| Compound | Case | Theory | Ionization energy [eV] |
|---|---|---|---|
| InTe | sheet, two layers, turned 180°, Te over In | r²SCAN+D3(BJ) | 5.30 |
| BN | nanosheet, bilayer, one layer rotated by 180°, N at the hollow site | rev-vdW-DF2 | 6.02 |
| MoS2 | sheet | optB88-vdW | 6.17 |
| InS | nanosheet, 2L, θ = 180°, S atop S | PBEsol+D3(BJ) | 6.10 |